Calculated properties

Task: estimate the WC result for α-calcium fluoride (+1% uniaxial strain along [111], other dimensions held).
Answer: calculated E_g (direct) 7.373 eV
As measured, unstrained CaF2 (fluorite, Fm-3m) has a smallest direct gap of 11.7 eV (single crystal, Γ15-Γ1 interband transition, above exciton peak, reflection spectra).

Task: estimate the vdW-DF-cx result for RbLi2CrO4 in I-42m, no. 121 (spins alternating (101) planes).
Answer: max. atomic spin moment m_s 0.849 Bohr magnetons

Task: estimate the DFT (r2SCAN) result for ordered CdS0.25Se0.5Te0.25 in Amm2, no. 38 (at 4 GPa).
Answer: mean atomic volume 28 Å3/atom

Q: What does DFT (r2SCAN) give for orthorhombic tridymite (silica) in C2221, no. 20 (+3.6% shear strain between [001] and [100])?
A: The conduction-band effective mass is 0.55 m_e.
Experiment gives SiO2 (amorphous) an electron mass of 0.5 m_e (film, tunnelling effective mass, thermally grown thin oxide, Fowler-Nordheim tunnelling).

Task: estimate the rVV10 result for C6H3I2NSe3 in P-1, no. 2 (-1.5% uniaxial strain along [010]).
Answer: strain energy 0.154 meV atom⁻¹ and uniaxial stress (tension positive) -0.183 GPa

Q: What does hybrid DFT (HSE06) give for ScBiO3 in C2/m, no. 12?
A: The calculated E_g (direct) is 4.086 eV and the direction-averaged hole mass m_h (harmonic mean) is 1.644 m_e.

Q: What does SevenNet-0+D3(BJ) (machine-learned potential) give for carbon dioxide (CO2) in Pbcn, no. 60 (at 2 GPa)?
A: The lowest q = 0 optical phonon frequency ν_opt (minus sign if imaginary) is -58.19 1/cm.

Q: What does GAM give for Sn3S2Se in C2/c, no. 15 (remark: doubtful: this method may have relaxed the cell to another structure than the given one)?
A: The mean atomic volume is 29 Å3/atom.